Computed values

Interstitial H (charge +1; 0.9 Å into the amorphous SiO2 from the interface; nearest its centre are H at 0.0 Å, O at 1.0 Å and O at 1.7 Å) in a stack of amorphous HfO2 on amorphous SiO2 was studied in PBEsol on HSE06 geometries (remark: atoms' shifts narrowly missed their lab check; one small model of the interface), where its average initial-state O 1s BE shift due to the defect for the 2 atoms in the higher-valued of 2 groups 2.9 Å from its center equals 0.58 eV, its defect-induced initial-state ΔE_B(Hf 4f) for one atom at a distance of 3.0 Å from the defect center equals 0.48 eV, its defect-induced initial-state ΔE_B(Si 2p) for one atom at a distance of 3.0 Å from the defect center equals 0.52 eV, its defect-induced initial-state ΔE_B(O 1s) for one atom at a distance of 3.2 Å from the defect center equals 0.28 eV, its defect-induced initial-state ΔE_B(O 1s) for one atom at a distance of 3.3 Å from the defect center equals 0.22 eV and its defect-induced initial-state ΔE_B(O 1s) for one atom at a distance of 3.4 Å from the defect center equals 0.41 eV. Within PBEsol on HSE06 geometries, In on Al's site (charge 0; 5.1 Å into the amorphous Al2O3 from the interface; nearest its centre are In at 0.0 Å, O at 2.0 Å and O at 2.0 Å) in a stack of a-Al2O3/a-InGaZnO4 stack (remark: atoms' shifts narrowly missed their lab check; one small model of the interface) is found to have an initial-state O 1s core-electron binding energy shift (ΔCEBE) induced by the defect on one atom lying 2.0 Å from its centre, the 3rd of 3 classes at that radius from highest to lowest value of 0.05 eV, a defect-induced chemical shift of the oxygen 1s binding energy (initial state, one atom, 2nd highest value among 3 environments at 2.0 Å from the defect centre) of 0.20 eV, an initial-state O 1s BE shift due to the defect for the atom with the highest of 3 distinct values 2.0 Å from its center of 0.26 eV, a defect-induced initial-state O 1s binding-energy shift for one atom 2.1 Å from the defect center (lower-valued of 2 site types at that distance) of 0.37 eV, an initial-state O 1s core-level shift (CLS) in binding energy due to the defect for a single atom at 2.1 Å from its centre (higher in value of 2 inequivalent sites there) of 0.75 eV and a defect-induced initial-state ΔE_B(Al 2p) for one atom at a distance of 2.8 Å from the defect center of 0.11 eV. Within PBEsol on HSE06 geometries, interstitial C (charge +1; spin moment 1 μB; 3.5 Å into the amorphous SiO2 from the interface; nearest its centre are C at 0.0 Å, O at 1.1 Å and O at 2.8 Å) in a stack of SiO2 on 4H-SiC(1-100) (remark: atoms' shifts narrowly missed their lab check; one small model of the interface; atoms move off their sites) is found to have a defect-induced initial-state ΔE_B(O 1s) for one atom at a distance of 1.1 Å from the defect center of 1.64 eV, a defect-induced initial-state ΔE_B(O 1s) for one atom at a distance of 2.8 Å from the defect center of 0.28 eV, a defect-induced initial-state ΔE_B(O 1s) for one atom at a distance of 2.9 Å from the defect center of 1.16 eV, a defect-induced initial-state ΔE_B(O 1s) for one atom at a distance of 3.0 Å from the defect center of 0.54 eV, a defect-induced initial-state ΔE_B(O 1s) for one atom at a distance of 3.1 Å from the defect center of 0.46 eV and a defect-induced initial-state ΔE_B(O 1s) for one atom at a distance of 3.3 Å from the defect center of 0.82 eV. Within PBEsol on HSE06 geometries, a regular Si-Si bond with added H (charge +1; 0.1 Å into the Si from the interface; nearest its centre are Si at 1.7 Å, Si at 2.0 Å and O at 2.1 Å) in a stack of (001)Si/SiO2 structure (remark: atoms' shifts narrowly missed their lab check; one small model of the interface; the passivant doesn't stay bonded at the defect; the named bond stays whole, and another breaks) is found to have a defect-induced initial-state ΔE_B(O 1s) for one atom at a distance of 3.1 Å from the defect center of 0.36 eV, a defect-induced initial-state O 1s binding-energy shift for one atom 3.2 Å from the defect center (lower-valued of 2 site types at that distance) of 0.30 eV, an initial-state O 1s core-level shift (CLS) in binding energy due to the defect for a single atom at 3.2 Å from its centre (higher in value of 2 inequivalent sites there) of 0.76 eV, a defect-induced initial-state ΔE_B(Si 2p) for one atom at a distance of 3.3 Å from the defect center of 0.34 eV, a defect-induced initial-state ΔE_B(Si 2p) for one atom at a distance of 3.4 Å from the defect center of 0.33 eV and a defect-induced initial-state ΔE_B(Si 2p) for one atom at a distance of 3.5 Å from the defect center of 0.50 eV.